First-principles data

r2SCAN + T-matrix and Boltzmann transport predicts that Mn on Sn's site in rutile SnO2 (P42/mnm) (neutral, 3 unpaired electrons, 1e20 defects/cm³) (remark: this method missed its lab check; leaves out scattering by the defect's spin or reorientation) has a mean phonon-defect scattering rate from the force-constant change alone (1.5 THz) of 0.11 ns⁻¹, a mean phonon-defect scattering rate from the force-constant change alone (2 THz) of 0.44 ns⁻¹, a mean phonon-defect scattering rate from the force-constant change alone (3 THz) of 7.3 ns⁻¹, a mean phonon-defect scattering rate from the force-constant change alone (4 THz) of 31 ns⁻¹, a mean phonon-defect scattering rate from the force-constant change alone (6 THz) of 31 ns⁻¹ and a mean phonon-defect scattering rate from the force-constant change alone (8 THz) of 69 ns⁻¹.

r2SCAN+rVV10 predicts that an O atom (in C2H3O2; bonded to C, and to Ti of the surface) of the adsorbed product of the step OH* + AcOH → OAc* + H2O on hydroxylated anatase TiO$_2$(001) at a terminal OH coverage of 4.7 nm⁻² (surface coverage 0.78 nm⁻²) (remark: the real surface's full reconstruction is left out; the product may have lower forms) has a bond length O-C of 1.31 Å, a bond length O-Ti (to the surface) of 1.86 Å and a height above the adsorbate-free surface's top heavy atom of 0.0 Å.

TASK gives O interstitial near the amorphous Al$_2$O$_3$/amorphous SiO$_2$ interface (on the a-Al$_2$O$_3$ side, 2.0 Å from interface 1, bonds to Al: 3 at charge +2, 4 at charge -2) (remark: one site in one model; one charge is only metastable; includes a wider rearrangement of the stack; the defect moves or rebonds away from this site; not converged with the cell's size; the same calculation in HSE06 missed its lab check) a transition level above valence band of amorphous Al2O3 (+2/+1) of -1.64 eV.

RPBE//rev-vdW-DF2 gives N$_2$O* dissociation to N$_2$* and O* on Ir(111) with 1.9 preadsorbed methylcyclopentadienyl groups per nm² (slab area 1.61 × 10⁻¹⁴ cm² per cell) a reverse activation barrier from the separately adsorbed products of 2.02 eV and an energy of the transition state relative to the gas-phase reactant of 0.17 eV.

r2SCAN meta-GGA gives an O atom (bonded to 3 In; 1.47 Å from the defect) at interstitial H (charge +1; as a hydroxyl; nearest metals In at 2.6 Å, In at 2.7 Å, Ga at 2.7 Å, In at 2.8 Å and In at 3.0 Å) in amorphous indium gallium zinc oxide with an atomic ratio of In:Ga:Zn = 2:1:2 (remark: not checked against measurements; a learned potential made the glass; without the cell's charged background, about 0.2 eV higher per unit of positive charge; with the core hole its sign may differ) an initial-state O 1s binding-energy shift (relative to its element's mean in the defect-free film) of 0.26 eV and an initial-state O 1s binding-energy shift (relative to the same atom without the defect) of 0.58 eV.

harmonic transition-state theory on r2SCAN+rVV10//rev-vdW-DF2 predicts that cleavage of hydrogen from surface-bound CH$_3$NCH$_2$, with CH$_3$NCH and H both staying adsorbed, on NiAl(100) terminated by aluminum (remark: the same calculation in rev-vdW-DF2 missed its lab check on barriers) has a log10 of the forward rate constant in s⁻¹ (200 °C) of 7.8, a log10 of the forward rate constant in s⁻¹ (300 °C) of 8.9, a log10 of the forward rate constant in s⁻¹ (400 °C) of 9.6, a log10 of the backward rate constant in s⁻¹ (300 °C, per site at unit coverages) of 5.2 and a log10 of the reaction probability per collision from the gas (300 °C) of 0.0.

HSE06 hybrid DFT gives O interstitial near the amorphous ZrO$_2$/amorphous Al$_2$O$_3$ interface (2.6 Å from interface 2 in a-Al$_2$O$_3$, coordinated by 2 Al and 1 O in the +2 charge state and by 3 Al in the -2 charge state) (remark: one site in one model; a metastable level; the glass itself may hold the carrier; this method missed its lab check; includes rebonding) a vertical level above valence band of amorphous ZrO2 (charge +1 to 0) of 3.08 eV, a relaxation energy after the vertical transition (charge +1 to 0) of 2.24 eV and a mass-weighted displacement ΔQ between the charge states (+1/0) of 7.9 amu^½ Å.

HSE06//r2SCAN+rVV10 predicts that the (11$\bar{2}$0) face of 4H-SiC, initially bare, after uptake of 14.9 S per square nanometre (periodic surface cell, 1.07 nm² in area) (remark: a rebuilt layer, which a real surface needn't reach; r2SCAN+rVV10 missed its lab check on level shifts) has a highest occupied level of the slab's upper half (relative to vacuum) of -6.04 eV and a lowest unoccupied level of the slab's upper half (relative to vacuum) of -4.80 eV.

rev-vdW-DF2 gives Ru(acac)2(CO)2 adsorbed on Ru(10-15) (acac: acetylacetonate) (remark: some starts fell apart, so it may be short-lived) a zero-point energy change on adsorption of -0.09 eV, a net Bader charge on the adsorbate of -1.27 e and a work function change on adsorption (one adsorbate per 1.69 nm²) of -0.58 eV.

r2SCAN+rVV10 gives rhodium (100) surface, bare before adsorption, with 13.9 × 10¹⁴ I atoms/cm² adsorbed (periodic surface cell, 1.15 nm² in area) (remark: a rebuilt layer, which a real surface needn't reach; its electronic state is in doubt; r2SCAN+rVV10's magnetism here may be an artefact) a mean Bader charge before the modification (surface Rh bonded to 2 I of the added atoms) of -0.04 e, a mean Bader charge after the modification (surface Rh bonded to 2 I of the added atoms) of 0.01 e, a mean length of the intact back bonds to Rh before the modification (surface Rh bonded to 2 I of the added atoms) of 2.648 Å and a mean length of the intact back bonds to Rh after the modification (surface Rh bonded to 2 I of the added atoms) of 2.667 Å.

r2SCAN meta-GGA predicts that the Sb atom at the Σ3 twist boundary on the (110) plane of bcc Mo (1 solute atom per 0.84 nm²) (remark: not checked against measurements) has a free-surface segregation energy from a substitutional site in bulk Mo (negative if bound) (solute at its most stable site on either fracture surface) of -2.76 eV.

r2SCAN-D4//ωB97X-D3(BJ) gives the reaction of TaHF$_4$ with H$_2$ to form TaH$_2$F$_3$ and HF in the gas phase (remark: the same calculation in ωB97M-V missed its lab check on activation energies; the saddle lies below the separated products) an activation enthalpy at 298 K (from separated reactants, singlet path) of 153.8 kJ/mol.

r2SCAN molecular dynamics gives the recoil ejection of GeBr from the surface of initially clean Ge(100)-p(2×2) (asymmetric dimers) with 1.6 Br/nm² added (single 6.775 eV recoil event, entire GeBr fragment knocked perpendicularly away from the surface, initially held by 3 Ge–Ge bonds with its Ge atom 2.18 Å lower than the highest atom, lateral cell area 1.28 nm², 0 K) a greatest force pulling the GeBr back of 3.28 eV/Å, a rise of the GeBr at the greatest force of 0.920 Å, an angle of its flight from the normal (as the GeBr comes clear) of 37 degrees, a kinetic energy of its lateral motion (as the GeBr comes clear) of 0.15 eV, a kinetic energy of its rotation and vibration (as the GeBr comes clear) of 0.27 eV and a kinetic energy of the slab (as the GeBr comes clear) of 0.72 eV.

r2SCAN+rVV10 predicts that the reaction O-H* + VOCl3 → O-VCl3(OH)* (addition across a double bond) on low-cristobalite SiO$_2$(101) with 4.9 single silanol groups per square nanometre (slab model with a 1.63 nm² lateral cell) (remark: not checked against measurements) has an adsorption energy before reaction (negative if bound) of -0.52 eV and a reaction energy (from the separated reactants to the product) of -0.16 eV.

r2SCAN on r2SCAN+rVV10 geometries gives the reaction Si-O + H2S → Si-SH + H-O of one molecule with one Si-O bond in amorphous phosphosilicate with a 1:8 phosphorus-to-silicon atom ratio (represented by Si$_{32}$P$_4$O$_{74}$) (one bond chosen for product stability, 1.63 Å long, coordination 4 O at the attacked Si and 2 Si at the leaving O, angle at that O 137°) (remark: not checked against measurements; the glass is a bond-switching model) an energy of the molecule beside the bond before it reacts (relative to the free gas and the empty glass) of -0.16 eV.

rev-vdW-DF2//r2SCAN+rVV10 gives the ligand transfer F* + Ga(NMe2)3 → NMe2* + GaF(NMe2)2, which hands NMe2 to a top La atom (originally bonded to 9 F) on LaF$_3$ (0001) (periodic surface cell, 1.33 nm² in area) (remark: not checked against measurements) an adsorption energy before reaction (negative if bound) of -1.45 eV, a reaction energy (from the separated reactants to the separated products) of 1.16 eV, a reaction energy (from the separated reactants to the adsorbed products, before desorption) of -0.05 eV and a desorption energy of the gaseous product of 1.21 eV.

DFT (PBEsol) predicts that a (110) superlattice of perovskite SrTiO3 and SrSnO3 (1 and 1 cation planes in turn, stress-free, space group P21, pseudocubic axes a ≤ b) (remark: not checked against measurements; omits the quantum motion that keeps real SrTiO3 non-polar) has a mean polar displacement of Ti along a of 0.000 Å, a mean polar displacement of Ti along b of 0.000 Å, a mean polar displacement of Ti along c of 0.161 Å and an ionic polarization from formal charges of 12.5 μC/cm².

r2SCAN+rVV10 gives the etch step *Ta + *Cl → TaCl(g) (the Ta is an adatom, and takes Cl from the terrace) on Ta(110) with 0.8 Cl/nm² on the terrace (periodic surface cell, 1.23 nm² in area) (remark: the open-shell product is less sure) a zero-point correction to the reaction energy (to the separated products) of -0.05 eV.

transition-state theory with Eckart tunneling on PBE0-D3(BJ)//ωB97X-D3(BJ) gives the gas-phase ligand exchange Ir(acac)(cod) + Al(CH3)3 → Ir(CH3)(cod) + Al(acac)(CH3)2 (acac: acetylacetonate, cod: 1,5-cyclooctadiene) (remark: not checked against measurements; a lower saddle may exist; overstated, as the saddle lies below the reactants; the pair may be trapped as a complex) a log10 of the rate constant in cm³ molecule⁻¹ s⁻¹ (100 °C, high-pressure limit) of -10.1, a log10 of the rate constant in cm³ molecule⁻¹ s⁻¹ (200 °C, high-pressure limit) of -11.3, a log10 of the rate constant in cm³ molecule⁻¹ s⁻¹ (300 °C, high-pressure limit) of -12.0 and a log10 of the rate constant in cm³ molecule⁻¹ s⁻¹ (400 °C, high-pressure limit) of -12.5.

harmonic transition-state theory on rev-vdW-DF2 predicts that the reaction H2O* + O* → 2 OH* on Ni-terminated δ-Ni2Si(100) (axes b < a < c) precovered with 15.3 Si per nm² (slab area 1.05 × 10⁻¹⁴ cm² per cell) (remark: this method missed its lab check on clean surfaces' barriers) has a log10 of the backward rate constant in s⁻¹ (300 °C, per site at unit coverages) of 10.2.

ωB97M-V/SMD//B3LYP-D4 gives the second intermediate in the aqueous oxidation of the Si-H bond of SiF3-H by H2O2 with F⁻ (3 further explicit waters, etchant at 1 mol/L, its parts already together, multistep oxidation; at this point: adduct) a Si-H Wiberg bond order (bond to the leaving group) of 0.78, an intrinsic atomic orbital charge on the central Si of 1.71 e and an intrinsic atomic orbital charge on the leaving H of -0.30 e.

RPBE//rev-vdW-DF2 predicts that the bond scission of adsorbed Ni(PF$_3$)$_2$ that gives Ni(PF$_3$)* and PF$_3$* on the Al-terminated (10$\bar{1}$1) surface of Ni$_2$Al$_3$ (remark: this method puts whole depositions too far uphill; an adsorbate has partly split) has a reaction energy (each species adsorbed separately) of -0.28 eV.

HSE06 hybrid DFT gives B on Mg's site next to Li on Mg's site in MgO (Fm-3m) (in its lowest form at each charge) (remark: the supercell may bias an open shell's anisotropy; not checked against measurements) a slope of the formation energy with tensile biaxial strain in the (001) plane (charge +1, Fermi level at the valence band top, minimum over orientations) of -28 meV/%, a slope of the formation energy with tensile biaxial strain in the (001) plane (charge +1, Fermi level at the valence band top, maximum over orientations) of -22 meV/%, a slope of the formation energy with tensile strain under uniaxial stress along [110] (charge +1, Fermi level at the valence band top, minimum over orientations) of -41 meV/% and a slope of the formation energy with tensile strain under uniaxial stress along [110] (charge +1, Fermi level at the valence band top, maximum over orientations) of 20 meV/%.

optB86b-vdW on r2SCAN geometries gives Ag migration by the vacancy mechanism in RuSi (Pm-3m) (on Si's site, paired with a vacancy of Si) (remark: not checked against measurements; activation energies built on it missed their lab check) a migration barrier (in all three dimensions) of 2.20 eV and a top of the highest hop in which the guest moves (above the lowest guest-vacancy pair) of 2.20 eV.

TASK on r2SCAN geometries gives heavily vanadium-doped SiGe (F-43m, 1.5×10²¹ dopant atoms/cm³ on 6.25% of the germanium sites) (ordered alloy, periodic dopants in charge state q = 0, undoped lattice parameters from r2SCAN, w/o SOC) (remark: not checked against measurements) a magnetic moment per dopant of 2.75 μB, a magnetic moment on V of 2.40 μB and a magnetic moment on V's neighbors of -0.15 μB.

transition-state theory with Eckart tunneling on ωB97M-V//ωB97X-D3(BJ) predicts that the gas-phase ligand exchange GaH2(CH3) + SiH4 → GaH3 + SiH3CH3 (remark: not checked against measurements) has a log10 of the reaction probability per collision (100 °C, high-pressure limit) of -20.6, a log10 of the reaction probability per collision (200 °C, high-pressure limit) of -17.1, a log10 of the reaction probability per collision (300 °C, high-pressure limit) of -14.8 and a log10 of the reaction probability per collision (400 °C, high-pressure limit) of -13.2.

DD-PBE0 on HSE06 geometries gives Ca$_\text{Al}$ in alpha-Al$_2$O$_3$ (R$\bar{3}$c) (charge 0, spin 1/2, about C1 symmetry, nucleus: Ca with 6 O at 2.08 to 2.31 Å, part of the defect, 2.15 Å from the atom with the most spin) (remark: the isotropic part lacks core polarization) an isotropic ⁴³Ca hyperfine coupling a of -12.5 MHz and an axial ⁴³Ca hyperfine coupling b (A∥ = a + 2b) of -3.72 MHz.

HISS predicts that F on O's site in amorphous InGaZnO4 of low density (5.24 g/cm³) (at an O site originally bonded to Ga at 1.81 Å, Ga at 1.86 Å, Zn at 2.00 Å) (remark: a learned potential made the glass; not checked against measurements; one site in one model) has a Fermi level, counted upwards from the conduction band minimum, at which the ion takes two electrons and parts into a neutral O vacancy and a distant ion (charge +1) of 0.23 eV.

r2SCAN meta-GGA predicts that Ti2N (P42/mnm) (anti-rutile-type structure, in shear on (010) along [001], other stresses relaxed) has a strain normal to the plane (at 1.4% shear strain) of 0.0 %, a strain normal to the plane (at 3.5% shear strain) of 0.1 %, a strain normal to the plane (at 7% shear strain) of 0.3 %, a strain normal to the plane (at 10.5% shear strain) of 1.2 %, a strain normal to the plane (at 14% shear strain) of 2.0 % and a strain normal to the plane (at 17.5% shear strain) of 3.1 %.

r2SCAN meta-GGA gives Al at the Mo(110)/TaN(0001) coincidence interface with N-terminated WC-type TaN (solute coverage 1 atom per 1.05 nm², 15:14 coincidence cell, 0.4° rotation, TaN strained 1.4% and -0.7%) (remark: not checked against measurements; an idealized interface, with no sites tried inside the TaN; the fracture surfaces are metastable) a free-surface segregation energy from a substitutional site in bulk Mo (negative if bound) (solute on the Mo fracture surface) of -1.04 eV.

r2SCAN ΔSCF predicts that a Zn atom (with a share of the trapped electrons; neighbours O at 1.99, 2.02 and 2.05 Å; nearest metal In at 2.74 Å; 3.77 Å from the defect) at interstitial H (charge -1; as a hydroxyl; nearest metals Zn at 2.4 Å, Zn at 2.5 Å, Zn at 2.7 Å, Zn at 2.8 Å and In at 2.8 Å) in amorphous indium-zinc oxide (1:5 In:Zn) (remark: not checked against measurements; a learned potential made the glass; it may ionize in a larger cell; metals trap two of the electrons, and in HSE06 such forms are almost never as stable as charge +1; includes a lasting rearrangement of the glass; without the cell's charged background, about 0.2 eV higher per unit of positive charge) has a core-level Zn 2p binding-energy shift (relative to its element's mean in the defect-free film) of -0.03 eV.

B3LYP-D4/C-PCM with no outer waters predicts that [Sr(C$_{10}$H$_{12}$N$_2$O$_8$)(H$_2$O)$_3$]²⁻ dissolved in water (tricapped trigonal prismatic, singlet, ligand bound by 2 amine N and 4 carboxyl O; ligand, in any protonation state: ethylenediaminetetraacetate) has a shortest bond length from Sr to the ligand's carboxyl O of 2.567 Å, a longest bond length from Sr to the ligand's carboxyl O of 2.675 Å, a shortest bond length from Sr to the ligand's amine N of 2.767 Å, a longest bond length from Sr to the ligand's amine N of 2.778 Å, a shortest bond length from Sr to water of 2.642 Å and a longest bond length from Sr to water of 2.805 Å.